First-principles data

When the rubidium potassium chromium iodide Rb2KCrI6 (P-3m1, #164) is calculated with SevenNet-l3i5 (machine-learned potential), the G_Hill is 2.54 GPa, the Hill Young's modulus EH is 6.57 GPa, the C11 is 11.51 GPa, the C12 is 3.90 GPa, the C13 is 1.43 GPa and the C33 is 11.10 GPa.

We ran SOGGA on the gallium phosphide GaP5 (Cc, #9) (at 6 GPa) and found that its average DOS within approximately ±0.4 eV of the Fermi level is 0.254 states/eV per atom.

When intermetallic Mn3NbFe2 (P4/mmm, #123) is calculated with r²SCAN, the C44 is 21.65 GPa and the highest spin magnetic moment among all atomic sites is 3.484 μB.

We ran SevenNet-0 (machine-learned potential) on Mg7Zn (P-6m2) (+0.5% uniaxial strain along [1-100]) and found that its energy relative to the unstrained structure is 0.039 meV per atom and its applied uniaxial stress (σ > 0 for tension) is 0.117 GPa.

When NiZn2In (P63/mmc) is calculated with HSE (remark: doubtful: it includes the strain energy of another functional's geometry), the E_f is -0.12 eV/atom.

When the sodium chromium selenide NaCrSe2 (P-3m1, #164) is calculated with DFT-LDA, the computed bandgap energy is 0.64 eV.

When the strontium magnesium gold silicide SrMgAuSi2 (I-4m2, #119) is calculated with r²SCAN-L, the E_f is -0.46 eV/atom.

When intermetallic PtCu6Al (P-6m2, #187) is calculated with r²SCAN (remark: doubtful), the average DOS within approximately ±0.2 eV of the Fermi level is 0.329 states/eV per atom.

When half-Heusler TiPtSn (F-43m, #216) is calculated with HSE03, the computed min. direct gap is 2.023 eV.

We ran r²SCAN+D3(BJ) on Nb3TeI7 (P3m1, #156) (-0.8% uniaxial strain along [11-20]) and found that its energy relative to the unstrained structure is 0.584 meV per atom and its applied uniaxial stress (σ > 0 for tension) is -0.671 GPa.

We ran B3LYP on Ca2BO3F (R-3c, #167) and found that its computed min. direct gap is 5.385 eV, its G_Hill is 9.56 GPa, its Hill Young's modulus EH is 27.09 GPa, its C11 is 83.37 GPa, its C12 is 40.72 GPa and its C13 is 42.13 GPa.

We ran rVV10 on C5H3Cl2HgI2As (C2/c, #15) and found that its computed bandgap energy is 1.49 eV.